Compound & Symmetry & Case & Functional & Remark & Result \\
\hline
TiW₂N₃ & R32 & - & HSE03+SOC & - & density of states within about 0.4 eV of the Fermi level 0.278 states/eV per atom \\
IrPb & P6₃/mmc & - & AM05 & - & density of states within about 0.4 eV of the Fermi level 0.619 states/eV per atom \\
MgHfNi2 & Cmmm & - & optB88-vdW & - & density of states within about 0.4 eV of the Fermi level 0.627 states/eV per atom \\
MnCo₂InGa₂ & I4/mmm & - & DFT (r2SCAN) & doubtful & density of states within about 0.4 eV of the Fermi level 0.602 states/eV per atom; spin polarisation near the Fermi level 6.87 %; highest zone-centre vibration of the computed cell 264.3 cm⁻¹; largest spin moment on one atom 3.720 μB; energy of mixing from MnCo2Ga3 and MnCo2In3 in the P4/mmm structure 25.76 meV/atom \\
CoGe₂ & Fm3̄m & - & r²SCAN-L & - & density of states within about 0.4 eV of the Fermi level 0.547 states/eV per atom \\
ZrScRu2Co4C2 & I4/mmm & - & DFT (r2SCAN) & - & density of states within about 0.4 eV of the Fermi level 0.479 states/eV per atom; spin polarisation near the Fermi level -7.81 %; highest zone-centre vibration of the computed cell 778.4 cm⁻¹; largest spin moment on one atom 0.904 μB; energy of mixing from ScRuCo2C and ZrRuCo2C in the P4/mmm structure -5.923 meV/atom \\
WCuIrRh & F222 & - & OFR2 & - & density of states within about 0.4 eV of the Fermi level 0.465 states/eV per atom \\
Pt5Au4 & I4/mmm & - & DFT (PBEsol) & - & density of states within about 0.4 eV of the Fermi level 0.911 states/eV per atom \\
ZrSnPt3Se10 & P3m1 & at 3 GPa & r²SCAN+D3(BJ) & - & density of states within about 0.4 eV of the Fermi level 0.154 states/eV per atom \\
Y₄RuCo & I422 & - & BLYP & - & density of states within about 0.4 eV of the Fermi level 1.091 states/eV per atom \\
BaPt₄O₈ & R3̄m & - & r²SCAN-L & doubtful: a missing or small moment may come from starting with too little spin, or none & density of states within about 0.4 eV of the Fermi level 0.652 states/eV per atom \\
PbGe₁₃ & I4̄m2 & - & GFN1-xTB (tight binding) & - & density of states within about 0.4 eV of the Fermi level 0.099 states/eV per atom \\